Computed values

crystal  symmetry  case  method  remark  result
A15 Cr₃Ge  -  -2% biaxial strain in the (001) plane  PET-OMAD-S (machine-learned potential)  -  energy relative to the unstrained cell 15.28 meV/atom; mean in-plane stress, positive in tension -10.91 GPa
SnSb2S2Te2  R3m  +2.4% uniaxial strain along [1-100]  rVV10  -  energy relative to the unstrained cell 2.200 meV/atom; uniaxial stress, positive in tension 0.877 GPa
L12 CrNi3  Pm-3m  +1% uniaxial strain along [001]  GGA-PBEsol  -  net moment 0.54 μB/atom
KAuF₆  R3̄  on the lattice of RbAuF6  GGA-PBEsol  without LO-TO splitting  top optical phonon 611 cm-1
ZrTiGe₂Si₂  C2  -  GGA-PBEsol  -  energy of formation -0.58 eV/atom
PbGeO4  I41md  -  SCAN+rVV10  doubtful: it includes the strain energy of another functional's geometry  energy of formation -1.35 eV/atom
Mg₂CuAlSe₄  I4̄2m  +3% biaxial strain in the (100) plane, other dimensions held  AM05  -  energy relative to the unstrained cell 14.97 meV/atom; mean in-plane stress, positive in tension 3.200 GPa
KVF₂Cl₂  P4/mmm  -  GGA-PBEsol  without LO-TO splitting  top optical phonon 505 cm-1